Calculated properties

Crystal	Symmetry	Method	Result
Tl2PbP2O7	R32	r2SCAN shifted to the HSE06 gap	index of refraction at 589 nm for light polarized perpendicular to the c-axis 2.01; n_c(589 nm) 1.92
tetragonal Ba8 H2 O1 Sb4	#139	r2SCAN+rVV10 shifted to the HSE06 gap	index of refraction at 589 nm for light polarized perpendicular to the c-axis 3.36; n_c(589 nm) 3.79
triclinic C16H13ClO2S	#2	r2SCAN+rVV10 shifted to the HSE06 gap	n (λ = 589 nm, E at 17° to b) 1.62; index of refraction at 32° to the a-axis for a wavelength of 589 nm 1.97; n at 589 nm along the indicatrix axis 24° from the crystallographic c axis 2.36
monoclinic Br1 I2 Np1	#12	r2SCAN+rVV10 shifted to the HSE06 gap	n_b(589 nm) 2.08; refractive index at 589 nm nearly parallel to a* 2.09; n at 589 nm along the indicatrix axis 6° from the crystallographic c axis 2.38
rhombohedral Ge1 In2 O6 Zn1	#146	r2SCAN shifted to the HSE06 gap	index of refraction at 589 nm for light polarized perpendicular to the c-axis 2.04; n_c(589 nm) 1.99
orthorhombic C9H13NO3S2	#31	r2SCAN+rVV10 shifted to the HSE06 gap	index of refraction for a-polarized light (589 nm) 1.78; n_b(589 nm) 1.71; n_c(589 nm) 1.85
monoclinic K3 Li1 Pu2 Se6	#12	r2SCAN+rVV10 shifted to the HSE06 gap	n(589 nm, E ⊥ ab) 2.36; n_b(589 nm) 3.17; index of refraction for a-polarized light (589 nm) 3.19
monoclinic Cr1 K2 S3	#15	r2SCAN+rVV10 shifted to the HSE06 gap	index of refraction at 18° to the a-axis for a wavelength of 589 nm 2.33; n_b(589 nm) 2.68; n at 589 nm along the indicatrix axis 26° from the crystallographic c axis 3.05